Calculated properties

- MgZn4HgO6 (C2): PBEsol (remark: doubtful: the cell and its end members may not have kept one structure) mixing energy relative to Mg$_5$HgO$_6$ and Zn$_5$HgO$_6$ in the C2/m structure -0.734 meV per atom
- Mg4ZnHgO6 (C2/m): HSE06 (remark: doubtful: the cell and its end members may not have kept one structure) mixing energy relative to Mg$_5$HgO$_6$ and Zn$_5$HgO$_6$ in the C2/m structure -3.048 meV per atom